First-principles data

Formula & Space group & Case & Functional & Remark & Formation enthalpy [eV] \\
\hline
ordered In$_{0.5}$Ga$_{0.125}$Al$_{0.375}$N & #8 & neutral Ga-on-Al antisite defect (site 1 of 3), vs. pure elements, 32 atoms/cell & rVV10 & doubtful: it includes the strain energy of another functional's geometry & 2.1 \\
RhRb$_{2}$F$_{6}$ & #164 & neutral interstitial Li, vs. pure elements, 27 atoms/cell & r2SCAN meta-GGA & - & -4.0 \\
CuIrLa$_{2}$Mg$_{4}$ & #38 & neutral interstitial O, vs. pure elements, 24 atoms/cell & vdW-DF-cx & doubtful: it includes the strain energy of another functional's geometry & -5.0 \\
Ga$_{5}$PtSc$_{3}$ & #189 & neutral Pt-on-Sc antisite defect, vs. pure elements, 27 atoms/cell & PET-OMat-S (machine-learned potential) & - & 1.7 \\
Bi$_{3}$Ca$_{9}$N$_{2}$ & #164 & neutral interstitial C, vs. pure elements, 28 atoms/cell & HSE06 hybrid DFT & doubtful: it includes the strain energy of another functional's geometry & -0.7 \\
TaLiNa$_{2}$S$_{4}$ & #111 & neutral vacancy on the Li sublattice, vs. pure elements, 32 atoms/cell & DFT (PBEsol) & - & 3.8 \\
SnLa$_{3}$O$_{2}$ & #139 & neutral interstitial C, vs. pure elements, 30 atoms/cell & optPBE-vdW & doubtful: it includes the strain energy of another functional's geometry & 1.3 \\
Nb3Co & Pm-3n & neutral Co-on-Nb antisite, 32-atom cell, Nb-rich & optB88-vdW & doubtful: it includes the strain energy of another functional's geometry & 0.6 \\
Ga6PAs5 & P31m & neutral Ga vacancy (site 3 of 3), 36-atom cell, from the pure elements & PBEsol+D3(BJ) & doubtful: it includes the strain energy of another functional's geometry & 3.2 \\
MnTi$_{2}$Ba$_{3}$O$_{9}$ & #164 & neutral vacancy on the Ba sublattice (site 2 of 2), vs. pure elements, 30 atoms/cell & r²SCAN+rVV10 & doubtful: it includes the strain energy of another functional's geometry & 9.9 \\
CdZn3S3Se & P3m1 & neutral Zn-on-Cd antisite (next to 1 S and 3 Se), 48-atom cell, from the pure elements & r²SCAN+D4 & - & -0.5 \\
Co$_{3}$FeY$_{2}$Si$_{4}$ & #115 & neutral vacancy on the Co sublattice (site 3 of 3), vs. pure elements, 40 atoms/cell & r²SCAN+rVV10 & - & 1.8 \\
Al$_{5}$InP$_{2}$As$_{4}$ & #1 & neutral Al-on-As antisite defect (site 1 of 4), vs. pure elements, 24 atoms/cell & r²SCAN+D3(BJ)-ATM & - & 4.1 \\
LaPt2Zn2 & P4/mmm & neutral Zn interstitial, 30-atom cell, from the pure elements & HSE06 hybrid DFT & doubtful: it includes the strain energy of another functional's geometry & 1.3 \\
Al$_{3}$FeTi$_{2}$ & #194 & neutral Fe-on-Ti antisite defect, vs. pure elements, 36 atoms/cell & r2SCAN meta-GGA & doubtful & 1.1 \\
Zr3W3Al2C4 & P3m1 & neutral Al vacancy (next to 6 Al, 3 W and 3 Zr), 48-atom cell, from the pure elements & r²SCAN+rVV10 & - & 3.4 \\
YMnCo4 & F-43m & neutral Y-on-Mn antisite, 24-atom cell, from the pure elements & r2SCAN meta-GGA & - & 0.2 \\
La$_{6}$AsP$_{2}$Se$_{3}$ & #12 & neutral As interstitial, vs. pure elements, 36 atoms/cell & DFT-LDA & doubtful: it includes the strain energy of another functional's geometry & 1.5 \\
ordered In$_{0.375}$Ga$_{0.625}$As & #160 & neutral vacancy on the As sublattice (site 3 of 8), vs. pure elements, 48 atoms/cell & DFT (PBEsol) & doubtful: the cells may differ in a second way, such as a distortion that only some of them made, so their differences needn't come from the stated change & 3.0 \\
ordered PbS$_{0.75}$Se$_{0.25}$ & #42 & neutral S-on-Se antisite defect, vs. pure elements, 32 atoms/cell & DFT (PBEsol) & - & -0.1 \\
In$_{2}$LaCsBr$_{6}$ & #146 & neutral interstitial Li, vs. pure elements, 40 atoms/cell & rVV10 & doubtful: it includes the strain energy of another functional's geometry & -0.2 \\
La4Cu3S4O4 & Fmm2 & neutral O vacancy (site 2 of 2), 30-atom cell, from the pure elements & DFT (PBEsol) & doubtful: it relaxed to a cell whose proportions differ from the given one's by over 8% & 3.2 \\
SrCuGaSi2 & I-4m2 & neutral Cu-on-Si antisite, 25-atom cell, from the pure elements & PET-MAD-S 1.6 (machine-learned potential) & - & -0.1 \\
Al$_{9}$MoNbTa & #42 & neutral vacancy on the Al sublattice (next to 8 Al, 2 Mo and 2 Ta), vs. pure elements, 36 atoms/cell & DFT (PBEsol) & - & 1.4 \\